Computed values

r²SCAN predicts that an O atom (bonded to 1 In, 1 Ga and 2 Zn; 3.85 Å from the defect) at an O vacancy holding two H (charge 0; as two H on metals; the missing O was bonded to 1 In and 2 Ga; nearest metals Ga at 2.0 Å, Ga at 2.0 Å, In at 2.4 Å, Zn at 2.9 Å and Zn at 3.0 Å) in amorphous InGaZnO4 (remark: not checked against measurements; a learned potential made the glass; with the core hole its sign may differ) has an initial-state oxygen 1s core-electron binding energy minus its mean value in the film without defects of -0.01 eV and an O 1s binding energy shift without final-state effects, relative to the same atom in the absence of the defect of -0.18 eV.